Calculated properties

compound	space group	case	method	remark	quadrupole interaction constant eQV_zz/h for zirconium-91 [MHz]	η_EFG	atomic spin population (Voronoi partitioning) [electrons]	integrated s spin density inside the atomic PAW sphere [electrons]	l = 1 component of the spin population in the atom's PAW sphere [electrons]	d contribution to the site's PAW-sphere spin magnetisation [electrons]
baddeleyite (zirconia)	-	Mg_Zr–Cl_O pair, charge 0, spin 1/2, on the O site with 3 Zr at a mean 2.09 Å, about C1 symmetry, nucleus: Zr with 7 O at 2.09 to 2.21 Å and 1 Cl at 3.26 Å, 2.14 Å from the atom with the most spin	hybrid DFT (HSE06)	this charge is never the stable one	-35.5	0.02	-0.013	-0.002	-0.001	-0.010
HfZrO4	Pc	Sr on Hf's site next to Ta on Hf's site, polar orthorhombic phase, Hf and Zr in alternate (001) planes, charge 0, spin 1/2, about C1 symmetry, nucleus: Zr with 7 O at 2.03 to 2.29 Å, 4.01 Å from the atom with the most spin	hybrid DFT (HSE06)	this charge is never the stable one	23.1	0.48	0.009	0.002	0.003	0.003